Computed values

ordered InP0.8Sb0.2 (#44), -1.2% biaxial strain in the (100) plane
functional: DFT-PBEsol
lowest zone-centre optic mode frequency (negative when imaginary): 38.18 cm^-1

BaAgSeF (#129)
functional: DFT-HSE06
lowest zone-centre optic mode frequency (negative when imaginary): 50.37 cm^-1

Ba2H2BrI (P4mm)
functional: DFT-r2SCAN
lowest zone-centre optic mode frequency (negative when imaginary): 55.84 cm^-1
average electronic part of the relative permittivity: 3.852
directionally averaged long-wavelength refractive index: 1.963
double refraction (ne − no): -0.017

Cu2Zn3O5 (#160), on the lattice of Cd2Zn3O5
functional: SevenNet-0 (machine-learned potential)
lowest zone-centre optic mode frequency (negative when imaginary): 49.40 cm^-1

Nb3Zn (Pm-3n)
functional: PET-OMat-S (machine-learned potential)
lowest zone-centre optic mode frequency (negative when imaginary): 14.13 cm^-1

ordered In0.5Ga0.5SbO4 (#2)
functional: DFT-r2SCAN
lowest zone-centre optic mode frequency (negative when imaginary): 113.9 cm^-1

carbon dioxide (CO2) (#205)
functional: PET-OMAD-S+D3(BJ) (machine-learned potential)
lowest zone-centre optic mode frequency (negative when imaginary): 55.12 cm^-1

In3BN2P2 (#115), +1.5% biaxial strain in the (001) plane
functional: DFT-PBEsol
lowest zone-centre optic mode frequency (negative when imaginary): 68.60 cm^-1

MgAu2O4 (I41/a)
functional: DFT-r2SCAN
lowest zone-centre optic mode frequency (negative when imaginary): -75.15 cm^-1
average electronic part of the relative permittivity: 6.779
directionally averaged long-wavelength refractive index: 2.604

Zr3VO (#221)
functional: DFT-PBEsol
lowest zone-centre optic mode frequency (negative when imaginary): 151.3 cm^-1

ordered GeS0.5Te1.5 (#8), +1.6% biaxial strain in the (001) plane
functional: r²SCAN+D3(BJ)
remark: doubtful: a label or description may not fit the structure that was computed
lowest zone-centre optic mode frequency (negative when imaginary): 46.25 cm^-1

chalcopyrite AgAlSe2 (I-42d), +2% uniaxial strain along [001], other dimensions held
functional: PET-OMat-S (machine-learned potential)
lowest zone-centre optic mode frequency (negative when imaginary): 29.16 cm^-1